First-principles data

formula  symmetry  theory  E_form [eV atom⁻¹]  lab value
Ta4Mo2Ni16Ge7  I4/mmm  r²SCAN  -0.30  -
Y2HfRu  Pnma  SCAN  -0.28  -
Mg3V5O8  R-3m  r²SCAN+U  -2.47  -
ZrMoO4  I41/amd  r²SCAN+U  -2.90  -
NiP (nickel monophosphide)  Cmc2_1  r²SCAN  -0.44  -
Ba3ScTi2O9  Cmcm  r²SCAN  -3.32  -
beta-osmium tetraphosphide  P-1  r²SCAN  -0.47  -
CsNa2  Fd-3m  r²SCAN  0.01  -
Ag5MgBeAl5Te12  P1  HSEsol  -0.50  -
PbF2 (lead(II) fluoride)  P4_2/mnm  HSE  -2.34  PbF2 (orthorhombic, Pnma): formation enthalpy = -664 kJ/mol, or -2.294 eV/atom
CaV2O6 (calcium metavanadate)  Pbcn  r²SCAN  -2.81  CaV2O6 (C2/m): formation enthalpy = -2330 kJ/mol (298 K)
MoTeO6  Pc  r²SCAN  -1.49  -
BeF2  C2/m  r²SCAN+rVV10  -3.50  BeF2 (phase not stated): formation enthalpy = -1026.8 kJ/mol, or -3.5474 eV/atom (298 K)
YBi2I3  P31m  r²SCAN+rVV10  -0.93  -
TaMnCo2  Fm-3m  r²SCAN  -0.29  -
MgHf2N2Se2  R-3m  r²SCAN+rVV10  -1.79  -